At the r²SCAN level, Be2Mg3Se2Te3 (R3m) (on the lattice of Be2Cd3Se2Te3) shows a harmonic average of the effective mass of holes over crystal directions of 0.506 m0.
At the optB88-vdW level, TiZrCN (P4/mmm) (remark: without LO-TO splitting) shows a highest phonon wavenumber at q = 0 (without LO–TO splitting) of 634 1/cm.
According to MACE-MPA-0 (machine-learned potential), rhombohedral LuCuO2 (R-3m, No. 166) has a formation energy of -2.6 eV/atom.
According to HSE06, rhombohedral Cd2Zn3S2Te3 (R3m, No. 160) ((0001) biaxial strain, ε = +2%) has a unit-cell edge length a of 4.348 angstrom, a c-axis lattice parameter of 51.82 angstrom, a theoretical density of 5.096 g/cc, a mean distance to the closest neighbouring atom of 2.574 angstrom, a smallest first-neighbour distance of tellurium of 2.640 angstrom and a longest Te–neighbour distance in the first coordination sphere of 2.812 angstrom.
At the PBEsol level, rhombohedral Hg4SnS5 (R-3m, No. 166) shows a calculated band-gap energy of 0.0 eV.
According to GFN1-xTB (tight binding), trigonal Nb2MoReSe8 (P3m1, No. 156) (remark: doubtful: it relaxed to a cell whose proportions differ from the given one's by over 8%) has a calculated band-gap energy of 0.0 eV.
According to PET-OMat-S (machine-learned potential), tetragonal ZrVNi2Si4 (P4mm, No. 99) has a softest optical mode frequency at q = 0 (negative if unstable) of 148.0 1/cm.
According to rev-vdW-DF2, tetragonal Ta3NbRu4 (I4/mmm, No. 139) (-0.8% [110] uniaxial strain) has a D(E) averaged from about 0.2 eV below to about 0.2 eV above E_F of 0.816 states/eV per atom.